Calculated properties

## transition state of the gas-phase oxidative addition Rh(C2H4)2(acac) + H2S → RhH(C2H4)2(acac)(SH), singlet path; acac: acetylacetonate
ωB97X-D3(BJ) results
length of the S-H bond being cleaved: 1.74 Å
order of the breaking sulfur-hydrogen bond from Mayer analysis: 0.35
r(Rh–S) for the bond being formed: 2.33 Å
MBO(Rh···S) for the bond being formed: 0.82
r(Rh–H) for the bond being formed: 1.58 Å
MBO(Rh···H) for the bond being formed: 0.53

## Ge monovacancy near the interface between GeO2 and Ge(001), 2.1 Å into the Ge from interface 1, at a site bonded to 4 Ge
HISS results
remark: one site in one model; one charge is only metastable; the defect moves or rebonds away from this site; includes a wider rearrangement of the stack; not converged with the cell's size; the same calculation in HSE06 missed its lab check
thermodynamic transition level ε(-2/-3) relative to the Ge valence band maximum: 1.98 eV

## cubic La2O3 (Ia-3), Ta on La's site, on the 24d site with 6 O neighbours at a mean 2.45 Å
DD-RSH-CAM results
remark: this charge state isn't settled
d_min(Ta–O), q = +2: 1.97 Å
displacement of Ta from the lattice site in charge state +2: 0.05 Å
d_min(Ta–O), q = 0: 1.91 Å
displacement of Ta from the lattice site in charge state 0: 0.82 Å

## aqueous equilibrium [Hg(C2H5NO2)(OH)]⁺ + C2H4NO2⁻ + H2O ⇌ [Hg(C2H4NO2)2(H2O)2], ligand, in any protonation state: glycinate
DLPNO-CCSD(T)/CBS//B3LYP-D4 plus ωB97M-V/SMD solvation with no outer waters results
remark: the same calculation in ωB97M-V/SMD missed its lab check; the method's mean absolute error on like measurements is 9.5 log units
log10 of the complex formation constant at 25 °C: 8.8

## the reaction SiH2I2* → SiHI2* + H* on Si-terminated PtSi(011) (axes b < a < c) precovered with 6.3 Cl per nm², 1.58 nm² cell
RPBE//rev-vdW-DF2 results
remark: not checked against measurements; the surface itself rearranges
reaction energy with each species adsorbed separately: 1.59 eV

## α-cristobalite SiO2(101) surface with 4.9 single silanol groups per nm², band of the bend of OH bonded to Si (mixed with the Si-O stretch of OH bonded to Si; motion of the slab's own bonds; the lower in wavenumber of 2 such; 2 modes per cell) at the reacting site before the step Zn-O-H* + HfCl4 → Zn-O-HfCl3* + HCl (earlier: ZnMe2 binds at O-H and loses Me as CH4, then H2O replaces the grafted group's Me with OH, releasing CH4), 1.6 nm² cell
PBEsol results
remark: not checked against measurements; rough, from few k-points
IR intensity per cell summed over both in-plane directions: 220 km/mol

## lateral Sn diffusion within the coincidence-lattice interface of Cu(111) on Ti-terminated TiN(111), matched at 4:3 surface cells, rotated by 30°, TiN strained by -2.4% and -2.4%
r2SCAN results
remark: this method missed its lab check; an idealized interface
excess energy of Sn on a substitutional site over the most favorable Sn configuration there: 0.00 eV
energy of the Sn_Cu–V_Cu pair relative to the most stable Sn state there: 0.37 eV

## monoclinic hafnium dioxide (P21/c), nearest-neighbor Sn_Hf–C_O pair, in its lowest form at each charge
HSE06 results
remark: not checked against measurements
Fermi level above E_V at which the stable charge state changes between +4 and +2, for a hydrostatic volume change of -1.5%: 2.448 eV
Fermi level above E_V at which the stable charge state changes between +4 and +2, for a hydrostatic volume change of +1.5%: 2.567 eV
ε(+4/+2) − E_VBM at -2% biaxial (001) strain: 2.534 eV
ε(+4/+2) − E_VBM at +2% biaxial (001) strain: 2.564 eV
(+4/+2) charge transition level above the VBM at -1% strain under uniaxial stress along [100]: 2.486 eV
(+4/+2) charge transition level above the VBM at +1% strain under uniaxial stress along [100]: 2.516 eV